When LiLaMnO<sub>4</sub> (P4/nmm) is calculated with r2SCAN meta-GGA, the magnetic moment per atom is 0.4 μB per atom.
We ran DFT (PBEsol) on MnO2 (Pnnm) (+2% uniaxial strain along [001]) and found that its magnetic moment per atom is 0.0 μB per atom.